DFT results

According to r2SCAN+rVV10, CuPtTe$_{4}$ (100) (P2/m, No. 10) has a workfunction of 4.95 eV. At the r2SCAN level, a (100)-oriented surface of YMn2GeC (Cmcm) shows a workfunction of 3.91 eV.